Computed values

Task: estimate the r2SCAN result for MnP-type PdSi [Pnma, #62] (ε_biax = -3% in the (001) plane).
Answer: density of electronic states g(E) within roughly 0.2 eV on either side of the Fermi level 0.275 states/eV per atom, strain energy per atom 19.51 meV per atom and average in-plane stress (tensile positive) -7.138 GPa

Q: What does WC give for YTaGe [P4/nmm, #129] (remark: doubtful: the average over energy may be far from the value at the Fermi level itself, and can even change the other way)?
A: The density of electronic states g(E) within roughly 0.2 eV on either side of the Fermi level is 0.991 states/eV per atom.

Q: What does HSE06 give for ScGe2 [Cmcm] (+1% biaxial strain in the (001) plane)?
A: The density of electronic states g(E) within roughly 0.2 eV on either side of the Fermi level is 0.357 states/eV per atom, the strain energy per atom is 1.813 meV per atom and the average in-plane stress (tensile positive) is 1.601 GPa.

Q: What does AM05 give for V2Ga [I4/mmm, #139]?
A: The density of electronic states g(E) within roughly 0.2 eV on either side of the Fermi level is 0.907 states/eV per atom and the Fermi-surface average of v_F is 2.674 10⁵ m/s.